compound & method & remark & static dielectric constant \\
\hline
amorphous B45N40H15 at 2.668 g/cm³ & DFT-r2SCAN & a learned potential made the glass & 8.43 \\